DFT (PBE) run on ZrW2TiC4 (space group C2/m, monoclinic), (010) facet, d_slab = 6.2 Å finished: density of states within about 0.2 eV of the Fermi level = 0.492 states/eV per atom
DFT (PBEsol) run on TiW (space group Cmmm, orthorhombic) finished: density of states within about 0.2 eV of the Fermi level = 1.352 states/eV per atom, mean Fermi velocity = 4.188 10⁵ m/s
DFT (r2SCAN) run on CoCuSn2 (space group P-3m1, trigonal), (10-10) facet, d_slab = 10.3 Å finished: density of states within about 0.2 eV of the Fermi level = 0.679 states/eV per atom
DFT (PBEsol) run on β′-TiNi2Al, (110) facet, d_slab = 8.3 Å finished: density of states within about 0.2 eV of the Fermi level = 0.739 states/eV per atom
DFT (PBEsol) run on W3Mo2 (space group C2/m, monoclinic), (100) facet, d_slab = 13.0 Å finished: density of states within about 0.2 eV of the Fermi level = 0.743 states/eV per atom
DFT (PBEsol) run on corundum vanadium(III) oxide (space group R-3c, rhombohedral), (0001) facet, d_slab = 7.1 Å (remark: doubtful) finished: density of states within about 0.2 eV of the Fermi level = 0.580 states/eV per atom, spin polarisation near the Fermi level = 67.42 %
DFT (PBE) run on TiRuO4 (space group Cmmm, orthorhombic), (010) facet, d_slab = 13.3 Å finished: density of states within about 0.2 eV of the Fermi level = 0.511 states/eV per atom, spin polarisation near the Fermi level = -19.30 %, largest spin moment on one atom = 0.910 μB
DFT (r2SCAN) run on HfNbCN (space group R3m, rhombohedral), (11-20) facet, d_slab = 6.4 Å finished: density of states within about 0.2 eV of the Fermi level = 0.432 states/eV per atom